DFT results

Q: What does r²SCAN give for one nitrogen atom introduced into the amorphous Ir₄₅Ta₅₅ structure (in one cell, at the highest saddle of the easiest endless path, with nearby atoms Ta 1.93, Ir 1.97, Ta 2.16, Ta 2.22 Å away) (remark: a learned potential made the glass)?
A: The ωim of N in the fixed host, lowest of three modes is 229 cm-1, the partial-Hessian vibrational frequency (only the N atom displaced, middle of three modes) is 379 cm-1 and the highest of the three N vibrational frequencies with host atoms fixed is 838 cm-1.